First-principles data

Calculations on Al4B3P7 in Cm with DFT-PBE yield a density of 2.563 g/cm³, a mean distance to the nearest neighbour of 2.115 Å, a lattice constant a of 15.92 Å, a lattice constant b of 3.553 Å, a lattice constant c of 8.857 Å and a β of the conventional cell of 112.5 °. As measured, HfN (Fm-3m) has a density of 13840 kg/m³ and a = 4.54 Å (rock-salt). With DFT-PBEsol, we obtain for delta-hafnium nitride a density of 14.05 g/cm³, a mean distance to the nearest neighbour of 2.249 Å, a lattice constant a of 4.497 Å and a mean distance from the Hf site to its 6 nearest neighbours of 2.249 Å. With DFT-PBE, we obtain for TiCuAs in P63/mmc a density of 6.788 g/cm³, a mean distance to the nearest neighbour of 2.467 Å, a lattice constant a of 3.953 Å, a lattice constant c of 6.736 Å and a mean distance from the As site to its 11 nearest neighbours of 2.782 Å. As measured, WS2 (phase not stated) at ambient pressure has a density of 7.5 g/cm³ (hexagonal). Calculations on 1T-tungsten disulfide in P-3m1 (at 1 gigapascals) with rev-vdW-DF2 yield a density of 7.843 g/cm³, a mean distance to the nearest neighbour of 2.426 Å and a shortest distance from W to another atom of 2.426 Å. With DFT-PBEsol, we obtain for La2ZnSnO6 in R-3 a density of 7.169 g/cm³, a mean distance to the nearest neighbour of 2.120 Å, a lattice constant a of 5.737 Å, a lattice constant c of 13.60 Å and a mean distance from the Sn site to its 6 nearest neighbours of 2.058 Å. Calculations on ordered CdS0.5Se0.5 in R-3m with DFT-PBEsol yield a density of 6.628 g/cm³, a mean distance to the nearest neighbour of 2.750 Å, a lattice constant a of 3.899 Å, a lattice constant c of 38.36 Å and a mean distance from the Cd site to its 6 nearest neighbours of 2.761 Å. With DFT (LDA), we obtain for CsBiO2 in P4mm a density of 7.243 g/cm³, a mean distance to the nearest neighbour of 2.332 Å, a lattice constant a of 4.075 Å, a lattice constant c of 5.162 Å and a mean distance from the Bi site to its 4 nearest neighbours of 2.180 Å. Calculations on HfSi3C2Ge2 in Pm with DFT-r2SCAN yield a density of 5.461 g/cm³, a mean distance to the nearest neighbour of 2.038 Å, a lattice constant a of 5.170 Å, a lattice constant b of 3.586 Å, a lattice constant c of 7.090 Å and a β of the conventional cell of 91.83 °. In experiments on K3Sb (P63/mmc), the density is 2.35 g/cm³ (hexagonal, calculated density) and a = 6.037 Å (Na3As type). Calculations on hexagonal potassium antimonide with DFT-PBEsol yield a density of 2.367 g/cm³, a mean distance to the nearest neighbour of 3.510 Å, a lattice constant a of 6.020 Å, a lattice constant c of 10.69 Å and a mean distance from the Sb site to its 11 nearest neighbours of 3.727 Å. Calculations on BaSnZr2O6 in Pmm2 with DFT-PBEsol yield a density of 6.089 g/cm³, a mean distance to the nearest neighbour of 2.156 Å, a lattice constant a of 4.159 Å, a lattice constant b of 8.321 Å, a lattice constant c of 4.212 Å and a mean distance from the Sn site to its 4 nearest neighbours of 2.371 Å. Calculations on SbVS4 in P-6m2 (ferromagnetic (10-10) sheets with alternating magnetization) with PBE+D3(BJ) yield a density of 4.410 g/cm³ and a mean distance to the nearest neighbour of 2.501 Å. With DFT-PBEsol, we obtain for Pb2ZrNbO6 in R3m a density of 8.340 g/cm³, a mean distance to the nearest neighbour of 2.131 Å, a lattice constant a of 5.776 Å, a lattice constant c of 14.36 Å and a shortest distance from Pb to another atom of 2.589 Å. Calculations on MgZnTi2O6 in C2/c with DFT-r2SCAN yield a density of 3.808 g/cm³, a mean distance to the nearest neighbour of 1.855 Å, a lattice constant a of 9.402 Å, a lattice constant b of 10.01 Å, a lattice constant c of 5.679 Å and a β of the conventional cell of 113.3 °. Calculations on Zr4CN3 in Pm-3m (-3% biaxial strain parallel to (001)) with DFT-PBEsol yield a density of 7.588 g/cm³, a mean distance to the nearest neighbour of 2.223 Å, a shortest distance from N to its first shell of neighbours of 2.223 Å, a longest distance from N to its first shell of neighbours of 2.319 Å and a strain normal to the (001) plane of 1.184 %. Calculations on FePdPtNi in Pmmm with DFT-PBEsol yield a density of 13.17 g/cm³, a mean distance to the nearest neighbour of 2.626 Å, a lattice constant a of 3.631 Å, a lattice constant b of 3.794 Å, a lattice constant c of 3.807 Å and a mean distance from the Pd site to its 12 nearest neighbours of 2.648 Å. With DFT-PBEsol, we obtain for ZnCuTe2 in P4/mmm a density of 7.553 g/cm³, a mean distance to the nearest neighbour of 2.763 Å, a lattice constant a of 3.907 Å, a lattice constant c of 5.533 Å and a mean distance from the Cu site to its 6 nearest neighbours of 2.764 Å. With DFT-r2SCAN, we obtain for CSi7 in P3m1 a density of 2.460 g/cm³, a mean distance to the nearest neighbour of 2.183 Å, a lattice constant a of 3.649 Å, a lattice constant c of 12.21 Å and a mean distance from the C site to its 4 nearest neighbours of 2.118 Å. Calculations on ordered W0.5Mo0.5 in Cmmm with DFT-PBEsol yield a density of 14.97 g/cm³, a mean distance to the nearest neighbour of 2.716 Å, a lattice constant a of 3.144 Å, a lattice constant b of 4.456 Å, a lattice constant c of 4.430 Å and a shortest distance from W to another atom of 2.716 Å. Calculations on SnGeSb4S8 in Cm with DFT-PBE yield a density of 4.209 g/cm³, a mean distance to the nearest neighbour of 2.524 Å, a lattice constant a of 12.54 Å, a lattice constant b of 5.554 Å, a lattice constant c of 11.46 Å and a β of the conventional cell of 112.5 °. With DFT-PBE, we obtain for YGa3N4 in Pm-3m a density of 6.401 g/cm³, a mean distance to the nearest neighbour of 2.256 Å, a lattice constant a of 4.512 Å and a mean distance from the Y site to its 6 nearest neighbours of 2.256 Å. Calculations on Li2MnF6 (lithium hexafluoromanganate(IV)) in P-31m with DFT-PBEsol yield a density of 3.461 g/cm³, a mean distance to the nearest neighbour of 1.861 Å, a lattice constant a of 4.831 Å, a lattice constant c of 4.339 Å and a shortest distance from Mn to another atom of 1.816 Å. Calculations on Li3Si in Pm-3m with DFT-PBEsol yield a density of 1.355 g/cm³, a mean distance to the nearest neighbour of 2.767 Å, a lattice constant a of 3.913 Å and a mean distance from the Li site to its 12 nearest neighbours of 2.767 Å. With DFT-PBEsol, we obtain for IrCo in R-3m (remark: not the ground state) a density of 16.80 g/cm³, a mean distance to the nearest neighbour of 2.566 Å, a lattice constant a of 2.633 Å, a lattice constant c of 12.40 Å and a mean distance from the Ir site to its 12 nearest neighbours of 2.600 Å. In the lab, unstrained BaMoO3 (cubic perovskite, Pm-3m) shows a density of 7.08 g/cm³ (theoretical density). With DFT-PBEsol, we obtain for cubic BaMoO3 (+2% biaxial strain parallel to (110)) a density of 7.079 g/cm³, a mean distance to the nearest neighbour of 2.172 Å, a shortest distance from Mo to its first shell of neighbours of 2.009 Å, a longest distance from Mo to its first shell of neighbours of 2.046 Å and a strain normal to the (110) plane of -1.737 %.